{"formula": "SrPb2GeTe4", "sg": "P2/m", "xc": "r²SCAN+rVV10", "d_NN(Ge–Te) [Å]": 3.10, "d_NN(Pb–Te) [Å]": 3.19, "d_NN(Sr–Te) [Å]": 3.23}
{"formula": "Zr2YF11", "sg": "Ibam", "xc": "r²SCAN", "d_NN(Zr–F) [Å]": 2.04, "d_NN(Y–F) [Å]": 2.27}
{"formula": "Au5PtPd6", "sg": "Cmmm", "xc": "r²SCAN", "d_NN(Pd–Pt) [Å]": 2.79, "d_NN(Pd–Au) [Å]": 2.80}
{"formula": "BiYTe", "sg": "I4/mmm", "xc": "r²SCAN+rVV10", "shortest Bi–Bi bond length [Å]": 3.08, "d_NN(Y–Te) [Å]": 3.16}
{"formula": "CuCsF6", "sg": "R-3m", "xc": "r²SCAN", "d_NN(Cu–F) [Å]": 1.76, "d_NN(Cs–F) [Å]": 3.20}
{"formula": "Rh2NbTa5", "sg": "P-4m2", "xc": "r²SCAN", "d_NN(Ta–Nb) [Å]": 2.56, "shortest Ta–Ta bond length [Å]": 2.57, "d_NN(Ta–Rh) [Å]": 2.86}
{"formula": "Ba3Ca4", "sg": "I4/mmm", "xc": "r²SCAN", "shortest Ca–Ca bond length [Å]": 3.81, "d_NN(Ba–Ca) [Å]": 4.17}
{"formula": "Sr2Au3Al", "sg": "Pmm2", "xc": "r²SCAN", "d_NN(Au–Al) [Å]": 2.54, "shortest Au–Au bond length [Å]": 2.81, "d_NN(Sr–Au) [Å]": 3.23}
{"formula": "RhV5Si2", "sg": "P-4m2", "xc": "r²SCAN", "shortest V–V bond length [Å]": 2.30, "d_NN(V–Rh) [Å]": 2.36, "d_NN(V–Si) [Å]": 2.59}
{"formula": "Al2Pd4La3", "sg": "C2/m", "xc": "r²SCAN", "d_NN(Pd–Al) [Å]": 2.58, "d_NN(La–Pd) [Å]": 2.95}
{"formula": "CrMgCl4", "sg": "C2/c", "xc": "r²SCAN+U+rVV10", "d_NN(Cr–Cl) [Å]": 2.39, "d_NN(Mg–Cl) [Å]": 2.46}
{"formula": "SnAg2TlCl8", "sg": "P-1", "xc": "r²SCAN+rVV10", "d_NN(Sn–Cl) [Å]": 2.46, "d_NN(Ag–Cl) [Å]": 2.56, "d_NN(Tl–Cl) [Å]": 2.69}
{"formula": "GdFe(CN)6·4H2O", "sg": "Cmcm", "xc": "r²SCAN+rVV10", "d_NN(O–H) [Å]": 0.97, "d_NN(C–N) [Å]": 1.16, "d_NN(Fe–C) [Å]": 1.89, "d_NN(Gd–O) [Å]": 2.36}
{"formula": "Rb2MgBrCl3", "sg": "Immm", "xc": "r²SCAN+rVV10", "d_NN(Mg–Cl) [Å]": 2.48, "d_NN(Mg–Br) [Å]": 2.61, "d_NN(Rb–Cl) [Å]": 3.22}
{"formula": "CoCa2LiN2", "sg": "P42/mnm", "xc": "r²SCAN", "d_NN(Co–N) [Å]": 1.78, "d_NN(Li–N) [Å]": 1.92, "d_NN(Ca–N) [Å]": 2.50}
{"formula": "GaNiBa", "sg": "P21/c", "xc": "r²SCAN", "d_NN(Ni–Ga) [Å]": 2.33, "d_NN(Ba–Ni) [Å]": 3.04}
{"formula": "Mo3Cr3Ga2", "sg": "R32", "xc": "r²SCAN", "d_NN(Mo–Cr) [Å]": 2.40, "d_NN(Cr–Ga) [Å]": 2.65}
{"formula": "AgCoLa2C", "sg": "P4/mmm", "xc": "r²SCAN", "d_NN(Co–C) [Å]": 1.83, "d_NN(La–C) [Å]": 2.70, "d_NN(La–Ag) [Å]": 3.26}
{"formula": "MnRhPdZn", "sg": "F-43m", "xc": "r²SCAN", "d_NN(Mn–Pd) [Å]": 2.63, "d_NN(Rh–Zn) [Å]": 2.63}
{"formula": "Co12Lu2P7", "sg": "P-6", "xc": "r²SCAN", "d_NN(Co–P) [Å]": 2.11, "d_NN(Lu–P) [Å]": 2.77}
{"formula": "SrMnP2O8", "sg": "P-3", "xc": "r²SCAN+U", "d_NN(P–O) [Å]": 1.51, "d_NN(Mn–O) [Å]": 1.88, "d_NN(Sr–O) [Å]": 2.78}
{"formula": "MnAg2SiS4", "sg": "I-42m", "xc": "r²SCAN", "d_NN(Si–S) [Å]": 2.14, "d_NN(Mn–S) [Å]": 2.44, "d_NN(Ag–S) [Å]": 2.54}
{"formula": "ScCe2Rb3Te6", "sg": "C2/m", "xc": "r²SCAN+rVV10", "d_NN(Sc–Te) [Å]": 3.00, "d_NN(Ce–Te) [Å]": 3.20, "d_NN(Rb–Te) [Å]": 3.58}
{"formula": "Ce2NpHfN4", "sg": "P2/m", "xc": "r²SCAN", "d_NN(Hf–N) [Å]": 2.25, "d_NN(Np–N) [Å]": 2.39, "d_NN(Ce–N) [Å]": 2.49}
{"formula": "InAgMg", "sg": "P-62m", "xc": "r²SCAN", "d_NN(Mg–Ag) [Å]": 2.83, "d_NN(Ag–In) [Å]": 2.96}
{"formula": "PtNb7", "sg": "R-3m", "xc": "r²SCAN", "d_NN(Nb–Pt) [Å]": 2.71, "shortest Nb–Nb bond length [Å]": 2.79}
{"formula": "CuPb2O2IBr", "sg": "Cm", "xc": "r²SCAN+rVV10", "d_NN(Cu–O) [Å]": 1.89, "d_NN(Pb–O) [Å]": 2.33, "d_NN(Cu–Br) [Å]": 2.78, "d_NN(Cu–I) [Å]": 2.97}
{"formula": "FeKCsCl4", "sg": "P21", "xc": "r²SCAN+U+rVV10", "d_NN(Fe–Cl) [Å]": 2.28, "d_NN(K–Cl) [Å]": 3.14, "d_NN(Cs–Cl) [Å]": 3.39}
{"formula": "K2PtN3O6Cl3", "sg": "P21/m", "xc": "r²SCAN", "d_NN(N–O) [Å]": 1.21, "d_NN(Pt–N) [Å]": 2.06, "d_NN(Pt–Cl) [Å]": 2.38, "d_NN(K–O) [Å]": 2.78}
{"formula": "Zn2ZrGe", "sg": "I4/mmm", "xc": "r²SCAN", "shortest Zn–Zn bond length [Å]": 2.62, "shortest Ge–Ge bond length [Å]": 2.79, "d_NN(Zr–Zn) [Å]": 2.82}
{"formula": "Ni6Ti5Zr", "sg": "Cmmm", "xc": "r²SCAN", "d_NN(Ti–Ni) [Å]": 2.49, "d_NN(Zr–Ni) [Å]": 2.77}
{"formula": "ZnMgSi2P4", "sg": "I-4", "xc": "r²SCAN", "d_NN(Si–P) [Å]": 2.25, "d_NN(Zn–P) [Å]": 2.40, "d_NN(Mg–P) [Å]": 2.50}